gas-phase ion-pair formation e⁻ + Co(OMe) → Co⁺ + OCH3⁻ + e⁻ by r2SCAN-D4//ωB97X-D3(BJ) (remark: not checked against measurements; a ground state's spin is unsure) => thermochemical threshold E_th(0 K) 9.50 eV
Co monomer on bare MgO(100) by transition-state theory on r2SCAN+rVV10 (remark: this method missed its lab check on barriers; the prefactor is assumed, and may be tenfold off) => adatom hop rate per path along the easy diffusion direction at 25 °C 110 s⁻¹, adatom hop rate per path along the easy diffusion direction at 100 °C 19000 s⁻¹, adatom hop rate per path along the easy diffusion direction at 250 °C 8e+06 s⁻¹, adatom hop rate per path along the easy diffusion direction at 400 °C 2.4e+08 s⁻¹
ZnO (space group P63mc) with 2.08% Ta occupancy of the Zn sites (8.8×10²⁰ Ta atoms per cm³), neutral impurities periodically arranged on sites of 3m symmetry, undoped crystal's r2SCAN cell dimensions, no spin-orbit interaction by TASK on r2SCAN geometries (remark: the same calculation in HSE06 missed its lab check) => computed E_g(doped) − E_g(undoped), taken between host-like band edges 0.571 eV
CH3C-covered Al-terminated Al3Ta(110), in-plane cell area 1.4 nm² by rev-vdW-DF2 (remark: the surface itself rearranges) => eΦ at an adsorbate coverage of 7.2 per nm² 3.69 eV, eΦ at an adsorbate coverage of 12.9 per nm² 3.36 eV, mean atoms-in-molecules (Bader) net charge per adsorbate at 12.9 per square nanometre -1.76 e
HfZrO4 (Pc), Si on Hf's site next to Si on Hf's site, polar orthorhombic phase, Hf and Zr in alternate (001) planes, charge 0, atom: Si with 5 O at 1.71 to 1.86 Å, part of the defect by HSE06 ΔSCF on r2SCAN geometries (remark: such values missed their lab check; the frozen core may make Si's shifts 10 to 20% too large) => Si 2p core-level binding energy shift relative to substitutional Si on the Hf site in charge state 0 -0.20 eV
a-In–Ga–Zn–O with cation ratio In:Ga:Zn = 1:3:2, Ga atom (bonded to 5 O at 1.86 to 2.23 Å), quenched structure 5, no defects by LAK on r2SCAN geometries (remark: such values missed their lab check; a learned potential made the glass) => gallium-71 quadrupolar coupling C_Q -14.6 MHz
tetragonal (P42/nmc) Hf0.5Zr0.5O2 with Nd on 18.8% of the cation sites and compensating vacancies on 4.69% of the O sites, stress-free, one quasi-random Hf13Zr13Nd6O61 cell by GGA-PBEsol (remark: the same calculation in r2SCAN+rVV10 missed its lab check; the tetragonal cell is distorted, and is tetragonal only on average; the cell is held, and may deform if free; nearer to cubic than to tetragonal) => mean static dielectric constant at fixed strain 30.0, smallest principal static relative permittivity, strain-clamped 27.1, intermediate principal static dielectric constant (strain-clamped) 29.0, largest principal static relative permittivity ε^S 33.9
amorphous In-Ga-Zn oxide (In:Ga:Zn = 3:2:1), In atom (neighbours O at 2.04, 2.07, 2.07 and 2.08 Å; nearest metal Ga at 3.34 Å; 4.24 Å from the defect) at an O vacancy holding one H (charge 0; as H on metal; the missing O was bonded to 3 In; nearest metals In at 2.0 Å, In at 2.3 Å, In at 2.5 Å, In at 3.0 Å and In at 3.5 Å) by LAK on r2SCAN geometries (remark: a learned potential made the glass; it may ionize in a larger cell; this form is never the stable one in HSE06) => s-orbital spin population in the atom's PAW sphere 0.002 electrons, p spin population ρ_p inside the atom's PAW sphere 0.000 electrons, d contribution to the atomic spin moment inside the PAW sphere 0.000 electrons
aqueous cleavage of the Si-O bond of Si(OSiH3)2(SiH3)-OSiH3 (a cluster model of silicon's native oxide) by acid hydrolysis with H3O⁺, associative attack at 1 molar etchant, with 3 more water molecules included explicitly by LC-ωPBE-D3(BJ)/SMD//B3LYP-D4 (remark: this method missed its lab check; in ωB97M-V/SMD it lies below a neighboring minimum, so is no barrier from that side; probably too high, as the hydronium must stay beside the bond) => Gibbs energy of activation for TS1 measured from the separated reactants (Si-O formation and H transfer, 25 °C) 89.0 kJ/mol
diamond cubic silicon (Fd-3m), Ga_{Si}-N_{Si} pair, 0 charge state, C_3v configuration by PBEsol at r2SCAN's lattice => average N–Si bond length (3 bonds of the defect N, 64-site supercell, single k-point) 1.920 angstrom
gas-phase formation of Ta(CH3O)F4 and HF from TaF5 and CH3OH by protonolysis by PBE0-D3(BJ)//ωB97X-D3(BJ) (remark: the same calculation in ωB97M-V missed its lab check on activation energies; the saddle lies below the separated products) => enthalpic barrier at 298 K from infinitely separated reactants along the singlet reaction path -9.9 kJ/mol
In2 Li1 Ru1 (Fm-3m), r2SCAN-optimized geometry by r2SCAN + spin-orbit coupling + Boltzmann transport with a constant mean free path (remark: the same calculation in r2SCAN missed its lab check; the mean Hall coefficient's sign depends on the scattering that is assumed) => ordinary Hall coefficient R_0 in the weak-field limit at 295 K (negative for electron-like carriers) -0.573 ×10⁻¹⁰ m³/C
amorphous InGaZnO4 (cooled at 270 K/ps), O atom (bonded to 1 In, 1 Ga and 2 Zn at 1.88 to 2.29 Å), defect-free, quenched sample 2 by r²SCAN (remark: such values missed their lab check; a learned potential made the glass) => ¹⁷O QCC (C_Q) 3.88 MHz, EFG asymmetry parameter η 0.28
gallium zinc oxide (amorphous, 1 Ga per 2 Zn), O atom (bonded to 4 Zn; 3.15 Å from the defect) at an O vacancy holding two H (charge +2; as one H on metal and a hydroxyl; the missing O was bonded to 2 Ga and 1 Zn; nearest metals Ga at 1.8 Å, Ga at 1.9 Å, Zn at 2.3 Å, Zn at 2.7 Å and Zn at 3.6 Å) by HSE06 on r2SCAN geometries (remark: such values missed their lab check; a learned potential made the glass) => ¹⁷O QCC (C_Q) -1.92 MHz
dissociation of [Mo(H2O)6]³⁺ into [Mo(OH)(H2O)5]²⁺ and H⁺ in water by ωB97M-V/SMD//B3LYP-D4 with no outer waters and a literature proton hydration energy (remark: this method missed its lab check; the method's mean absolute error on like measurements is 4.1 log units) => acidity constant pK_a at 25 °C -2.7, standard Gibbs free energy of reaction at 25 °C -15.7 kJ/mol
(113) twin boundary of C54-type TiSi2, with a the shortest axis and c the longest by r²SCAN (remark: not checked against measurements) => work of separation of the interface 2.84 J m⁻²
gas-phase DEA channel Rh(OAc)2 + e⁻ → Rh(OAc)⁻ + OAc by B2GP-PLYP-D3(BJ)//ωB97X-D3(BJ) (remark: not checked against measurements; a ground state's spin is unsure) => thermochemical threshold E_th(0 K) 2.99 eV
net reaction MoO2I2(gas) + 3 H2(gas) → Mo(solid) + 2 H2O(gas) + 2 HI(gas) by r2SCAN+rVV10//rev-vdW-DF2 (remark: this method missed its lab check, putting depositions too far uphill) => E_elec(products) − E_elec(reactants) 0.41 eV, reaction free energy at 200 °C with each gas at 1 bar 0.57 eV, reaction free energy at 300 °C with each gas at 1 bar 0.54 eV, reaction free energy at 400 °C with each gas at 1 bar 0.51 eV
HfF4 (100), reaction Hf(OiPr)* + 3 F* → Hf vacancy + HfF3(OiPr)(g) at a top Hf atom (originally bonded to 6 F), surface area of 1.52 nm² per cell by r2SCAN+rVV10 (remark: not checked against measurements) => energy required for desorption of the etch product 4.15 eV
bare Pt(111), reaction Hf(NMe2)4 → Hf(NMe2)3* + NMe2* (Hf(NMe2)4 = tetrakis(dimethylamido)hafnium) at a full inhibitor layer of butanethiol (bound by BuSH → C4H9S* + ½ H2; 5.4 per nm²), 1.67 nm² cell, gas at 10 Pa by transition-state theory on optB88-vdW//r2SCAN+rVV10 (remark: not checked against measurements; a surface atom is drawn up, over an unknown barrier; from a constrained structure, not a true saddle; the final products' energy is unknown; with estimated vibrations) => log10 of the site-normalised net rate (s⁻¹) at 150 °C, parallel reactions not considered -39.4, log10 of the site-normalised net rate (s⁻¹) at 250 °C, parallel reactions not considered -33.3, log10 of the site-normalised net rate (s⁻¹) at 350 °C, parallel reactions not considered -29.1
F in place of one Si atom 0.6 Å below the Si-terminated hexagonal MoSi2(10-11) surface, F relaxes off the site by rev-vdW-DF2 (remark: metastable, as a structure with a displaced host atom lies over 1 eV lower) => vertical position of F above the clean surface's outermost atoms -0.08 angstrom, displacement Δr of F from its nominal lattice site 1.47 angstrom, shortest d(F–Mo) 2.11 angstrom, net Bader charge of F -0.70 e, maximal displacement magnitude among host atoms 0.20 angstrom
the aqueous reaction Si(OH)3(C≡CH) + HF → C2H2 + SiF(OH)3, undissociated molecules at 1 mol/L in pure water, no explicit solvent by DLPNO-CCSD(T)/CBS//B3LYP-D4 plus ωB97M-V/SMD solvation (remark: checked against only a few measurements; the continuum hydrates HF too weakly) => Gibbs free energy change for the reaction at 25 °C -102.0 kJ/mol
wurtzite gallium nitride (P6_3mc), point defect Ga_{N}, charge +1, spin 3/2, about C3v symmetry, nucleus: N with 4 Ga at 1.92 to 1.96 Å, 3.26 Å from the atom with the most spin, mean of 9 alike by r2SCAN on HSE06 geometries (remark: in a test radical the isotropic part was over 25% off the all-electron value) => ¹⁴N Fermi contact hyperfine constant 5.96 MHz, axial part b of the ¹⁴N hyperfine interaction (A∥ = a_iso + 2b) 1.38 MHz
wurtzite-type GaN with boron substituted on 20.8% of the cation sites, zero external stress, random alloy modelled by one Ga38B10N48 SQS by GGA-PBEsol (remark: the same calculation in r2SCAN+rVV10 missed its lab check) => optical dielectric constant normal to the c-axis 5.75, ε∞ (E ∥ c) 6.06